Relaxed structures from a DFT study of these cases:
- a Si vacancy with 3 N in place of 3 C beside it near the interface of SiO2 on the polar faces of 4H-SiC
- a Si vacancy near the interface of SiO2 on the polar faces of 4H-SiC

They can include metastable forms and reference structures, such as a clean host or a free molecule. Learned potentials proposed many of the starting structures, and made any amorphous part.

A periodic cell (C88H8N3O63Si119, charge +1), relaxed in HSE06:
281
Lattice="11.0972 0 0 -0.4268 11.089 0 -0.8096 0.6209 25.9901" pbc="T T T"
C 4.056 4.635 0.52
C 3.165 7.626 0.649
C 4.933 1.632 0.667
C 0.967 5.302 0.742
C 6.151 6.865 0.724
C 8.27 9.034 0.722
C 10.848 0.115 0.787
C 7.96 1.048 0.752
C 1.884 2.382 0.78
C 10.01 3.053 0.81
C 7.027 3.892 0.8
C 9.181 6.07 0.824
C 0.181 8.292 0.827
C 5.302 9.817 0.803
C 2.315 10.562 0.781
Si 3.625 2.897 1.248
Si 2.749 5.853 1.188
Si 5.73 5.132 1.311
Si 7.03 10.327 1.291
Si 1.456 0.662 1.399
Si 6.593 2.177 1.369
Si 0.604 3.58 1.401
Si 8.733 4.322 1.406
Si 7.849 7.324 1.367
Si 4.872 8.087 1.352
Si 1.894 8.821 1.364
Si 9.978 9.502 1.395
Si 4.031 11.043 1.381
Si 9.63 1.366 1.515
Si -0.229 6.586 1.453
C 2.749 5.845 3.144
C 3.617 2.898 3.178
C 5.721 5.114 3.215
C 4.873 8.073 3.238
C 7.028 10.311 3.212
C 1.466 0.668 3.279
C 6.59 2.152 3.254
C 0.616 3.609 3.279
C 8.731 4.359 3.278
C -0.226 6.573 3.306
C 7.869 7.322 3.253
C 1.904 8.806 3.254
C 9.995 9.522 3.277
C 4.031 11.034 3.263
C 9.598 1.388 3.35
Si 2.339 4.127 3.83
Si 4.445 6.346 3.843
Si 6.167 0.429 3.873
Si 3.182 1.179 3.867
Si 0.207 1.895 3.93
Si 8.294 2.634 3.898
Si 5.306 3.389 3.853
Si 10.441 4.844 3.9
Si 7.433 5.595 3.864
Si 1.493 7.072 3.862
Si 9.575 7.804 3.899
Si 6.583 8.571 3.856
Si 3.606 9.304 3.887
Si 0.615 10.025 3.892
Si 8.72 10.75 3.911
C 2.341 4.128 5.743
C 6.165 0.417 5.766
C 3.182 1.172 5.773
C 0.197 1.896 5.804
C 8.293 2.632 5.779
C 5.309 3.384 5.756
C 10.438 4.849 5.779
C 7.438 5.596 5.757
C 4.45 6.351 5.758
C 1.488 7.073 5.757
C 9.576 7.806 5.783
C 6.577 8.564 5.766
C 3.608 9.3 5.792
C 0.617 10.027 5.788
C 8.715 10.753 5.793
Si 1.478 0.668 6.404
Si 9.573 1.395 6.386
Si 6.582 2.138 6.379
Si 3.61 2.895 6.386
Si 0.636 3.628 6.379
Si 8.724 4.361 6.374
Si 5.727 5.114 6.368
Si 2.756 5.847 6.389
Si -0.222 6.578 6.371
Si 7.856 7.325 6.371
Si 4.88 8.067 6.426
Si 1.902 8.795 6.397
Si 10.003 9.53 6.401
Si 7.005 10.279 6.407
Si 4.036 11.027 6.401
C -0.218 6.581 8.249
C 1.476 0.67 8.296
C 9.572 1.391 8.259
C 6.578 2.126 8.263
C 3.61 2.892 8.287
C 0.64 3.627 8.258
C 8.728 4.358 8.255
C 5.726 5.117 8.254
C 2.752 5.848 8.289
C 7.852 7.33 8.25
C 1.9 8.795 8.29
C 9.999 9.535 8.288
C 7.001 10.281 8.303
C 4.034 11.023 8.302
C 4.88 8.065 8.385
Si 10.037 3.105 8.843
Si 6.991 3.855 8.832
Si 9.16 6.114 8.825
Si 7.872 0.92 8.916
Si 4.879 1.662 8.936
Si 1.907 2.404 8.914
Si 4.03 4.618 8.901
Si 1.044 5.343 8.906
Si 6.178 6.813 8.935
Si 0.184 8.301 8.897
Si 8.28 9.045 8.893
Si 2.33 10.521 8.9
Si -0.67 11.266 8.899
Si 3.154 7.561 8.962
Si 5.307 9.811 8.978
C 10.05 3.09 10.706
C 6.984 3.834 10.684
C 9.168 6.12 10.677
N 6.331 6.665 10.702
N 2.943 7.505 10.73
C 7.888 0.922 10.83
C 1.912 2.409 10.821
C 4.045 4.672 10.804
C 1.041 5.326 10.816
C 0.159 8.302 10.789
C 8.227 9.03 10.789
N 5.353 10.021 10.754
C 2.36 10.49 10.788
C -0.67 11.267 10.791
C 4.868 1.68 10.866
Si 8.731 4.351 11.082
Si 5.797 5.113 11.339
Si 1.484 0.662 11.383
Si 9.59 1.427 11.442
Si 6.608 2.162 11.436
Si 0.596 3.613 11.443
Si 2.74 5.884 11.398
Si -0.261 6.556 11.383
Si 7.852 7.272 11.354
Si 1.886 8.767 11.367
Si 9.975 9.539 11.373
Si 6.973 10.29 11.408
Si 4.051 11.007 11.43
Si 3.6 2.937 11.478
C 8.734 4.341 12.808
C 1.474 0.678 13.238
C 5.82 5.107 13.224
C 10.002 9.558 13.241
C 2.775 5.883 13.309
C -0.29 6.53 13.287
C 7.87 7.269 13.263
C 1.881 8.787 13.25
C 6.991 10.273 13.311
C 9.578 1.455 13.42
C 6.62 2.182 13.368
C 3.578 2.941 13.442
C 0.555 3.625 13.397
C 4.026 10.987 13.36
Si 10.188 4.791 13.838
Si 7.638 5.434 13.79
Si 9.598 7.817 13.823
Si 0.607 10.051 13.844
Si 3.153 1.163 13.925
Si 8.354 2.884 13.867
Si 5.348 3.417 13.929
Si 4.517 6.219 13.918
Si 1.413 7.075 13.884
C 4.909 8.072 13.875
Si 8.731 10.781 13.911
Si 6.164 0.443 13.965
Si 0.225 1.87 13.979
Si 2.233 4.202 14.014
Si 6.75 8.556 14.035
Si 3.478 9.302 14.038
C 8.714 4.409 15.129
H 1.281 7.157 15.333
O 4.761 6.128 15.541
O 9.573 7.948 15.452
O 0.695 10.197 15.489
O 8.764 10.524 15.541
O 6.053 0.446 15.575
O 2.968 1.004 15.553
O 0.445 1.644 15.632
O 5.53 3.636 15.554
O 1.991 4.515 15.623
O 7.065 8.574 15.646
O 3.349 8.927 15.645
Si 8.572 9.024 16.149
Si 1.543 0.529 16.195
H 8.696 4.448 16.214
Si 5.184 4.883 16.52
Si 6.219 0.766 17.143
H 10.407 1.783 17.091
Si 2.395 5.121 17.083
O 2.461 6.738 17.081
Si 3.085 8.23 17.135
O 7.457 1.782 17.312
O 3.868 4.531 17.375
O 6.261 5.271 17.643
O 4.888 1.487 17.727
O 8.846 8.959 17.707
O 4.553 8.194 17.779
O 6.066 10.42 17.849
O 1.235 11.473 17.791
O 10.018 1.543 17.939
O 2.079 9.089 18.049
O 1.503 4.576 18.309
Si 8.612 2.159 18.384
O 8.718 3.782 18.498
Si 5.597 9.081 18.631
O 8.965 6.481 18.697
Si 8.428 7.992 18.937
Si 1.482 10.318 18.934
O 6.816 8.092 18.996
Si 4.549 2.222 19.139
Si 5.88 5.042 19.249
O 2.988 2.605 19.272
O 5.474 3.494 19.413
Si 8.706 5.075 19.478
Si 1.881 3.71 19.649
H 4.832 5.949 19.705
O 0.078 10.022 19.657
O 8.178 1.461 19.775
O 4.88 9.55 19.981
O 7.228 5.24 20.116
O 2.53 10.652 20.137
O 0.527 3.006 20.18
O 4.972 1.156 20.262
O 9.066 8.587 20.275
O 9.791 4.85 20.641
Si 4.075 10.762 20.663
Si -0.993 9.691 20.827
O 2.431 4.667 20.861
Si 8.676 1.164 21.28
Si -0.51 3.596 21.292
O 9.252 10.978 21.304
O 9.544 2.46 21.732
O 1.057 6.698 21.769
O -0.223 9.017 22.079
O 7.351 0.936 22.202
Si 1.661 5.247 22.175
O 4.529 10.683 22.211
O 0.423 4.213 22.482
Si 0.203 7.634 22.776
Si 5.628 11.53 23.069
O 9.978 6.793 23.231
O 2.544 5.489 23.507
O 5.22 1.567 23.84
O 8.833 4.465 24.136
O 1.153 7.916 24.059
O 9.749 2.033 24.344
O 4.127 3.7 24.254
O 5.075 5.998 24.335
O 3.934 8.19 24.297
O 6.674 8.25 24.315
O 6.168 10.655 24.3
O 2.628 1.585 24.392
O 2.377 10.12 24.359
O 8.711 10.379 24.367
O -0.003 11.256 24.361
Si 9.592 5.881 24.501
Si 3.681 5.174 24.622
Si 4.082 2.202 24.769
Si 5.315 7.519 24.847
Si 2.439 8.567 24.789
Si 7.313 9.678 24.857
Si 1.497 11.327 24.928
Si 9.629 11.633 24.915
Si 8.793 3.125 25.076
O -0.098 5.671 25.321
O 7.441 2.147 25.366
O 8.555 6.768 25.383
H 0.992 3.009 25.676
H 6.245 4.502 25.696
H -0.646 8.869 25.723
H 4.463 10.448 25.701
